Simulation summary

crystal & case & theory & remark & number of contacts per unit area between film Zr and electrode Si atoms [per nm²] & closest Zr(film)···Si(electrode) contact [Å] & interatomic distance averaged over Zr(film)···Si(electrode) contacts [Å] \\
\hline
shorted capacitor of monoclinic (P21/c) Hf0.5Zr0.5O2 (001) between Si-ended CoSi2(001) electrodes & 8 cation planes thick, ordered alloy, clamped to the polar phase's lattice, twofold axis a along the polar phase's long axis, fluorite-type CoSi2 strained to fit the film, abrupt single-domain model, at the wider of its two interfaces & r²SCAN+rVV10 & not checked against measurements; the electrode is strained by up to 5.1% & 11.4 & 3.05 & 3.19 \\